First-principles data

r²SCAN gives cubic V6GaSn (space group Pm-3, No. 200) a formation enthalpy of -0.18 eV per atom. r2SCAN+U predicts that monoclinic Pb2V3O9 (space group Cc, No. 9) has a formation enthalpy of -2.17 eV per atom. r²SCAN gives monoclinic Ca8CdTl2 (space group C2/m, No. 12) a formation enthalpy of -0.33 eV per atom. r²SCAN predicts that rhombohedral CaAg4Ga2 (space group R-3m, No. 166) has a formation enthalpy of -0.16 eV per atom. r²SCAN predicts that PuSn3 (space group Pm-3m) has a formation enthalpy of -0.43 eV per atom. r²SCAN gives rhombohedral Fr2LiRh3F12 (space group R-3m, No. 166) a formation enthalpy of -2.28 eV per atom. r²SCAN predicts that Sc8Al (space group I4/mmm) has a formation enthalpy of -0.05 eV per atom. r²SCAN gives monoclinic Sr2PdGe2 (space group C2/m, No. 12) a formation enthalpy of -0.73 eV per atom. r²SCAN predicts that tetragonal TbZn2PN4 (space group I-42m, No. 121) has a formation enthalpy of -0.91 eV per atom. r2SCAN+rVV10 gives monoclinic NiCo5Se12 (space group C2/m, No. 12) a formation enthalpy of -0.31 eV per atom. r2SCAN+rVV10 gives orthorhombic LaIn2Bi3 (space group Cmmm, No. 65) a formation enthalpy of -0.33 eV per atom. r²SCAN predicts that tetragonal BaZn2GaSi (space group I4mm, No. 107) has a formation enthalpy of -0.37 eV per atom. r2SCAN+U gives Cu2NiF6 (space group C2/m) a formation enthalpy of -1.98 eV per atom. r²SCAN predicts that orthorhombic PdPt2P (space group Cmcm, No. 63) has a formation enthalpy of -0.40 eV per atom. r²SCAN gives orthorhombic BaSrAgGe3 (space group Fmmm, No. 69) a formation enthalpy of -0.60 eV per atom. r²SCAN gives tetragonal NiPt6Cu (space group P4/mmm, No. 123) a formation enthalpy of -0.11 eV per atom. r²SCAN predicts that tetragonal YCmV2O8 (space group I-4m2, No. 119) has a formation enthalpy of -3.23 eV per atom. r2SCAN+U predicts that triclinic CsSn2MoF8 (space group P-1, No. 2) has a formation enthalpy of -2.64 eV per atom. r²SCAN gives hexagonal YScCSe (space group P-6m2, No. 187) a formation enthalpy of -1.36 eV per atom. r2SCAN+rVV10 gives monoclinic C8HN4O2Rb (space group P21/c, No. 14) a formation enthalpy of -0.20 eV per atom. r²SCAN predicts that orthorhombic Ca3Mg2Cu (space group Cmcm, No. 63) has a formation enthalpy of 0.01 eV per atom. r²SCAN gives NiCuZn2 (space group Fm-3m) a formation enthalpy of -0.17 eV per atom. r2SCAN+rVV10 gives monoclinic Np2ZrS6 (space group C2/m, No. 12) a formation enthalpy of -1.77 eV per atom. r²SCAN gives orthorhombic ScRu4Ga3 (space group Pmmm, No. 47) a formation enthalpy of -0.43 eV per atom. r²SCAN predicts that orthorhombic Mg2RhP (space group Amm2, No. 38) has a formation enthalpy of -0.62 eV per atom. r²SCAN gives ZrAgAl (space group Pnma) a formation enthalpy of -0.31 eV per atom. r²SCAN gives rhombohedral CrTi4S8 (space group R-3m, No. 166) a formation enthalpy of -1.44 eV per atom. r²SCAN predicts that Mg (space group Im-3m) has a formation enthalpy of 0.03 eV per atom. r2SCAN+rVV10 gives AlH2Cl3 (space group Cmcm) a formation enthalpy of -1.19 eV per atom. r2SCAN+rVV10 gives rhombohedral YInGa2Cl6 (space group R3, No. 146) a formation enthalpy of -1.55 eV per atom. r²SCAN predicts that triclinic Rb2CaSi4O10 (space group P-1, No. 2) has a formation enthalpy of -2.96 eV per atom. r²SCAN predicts that tetragonal CaAl3Si (space group I4mm, No. 107) has a formation enthalpy of -0.22 eV per atom.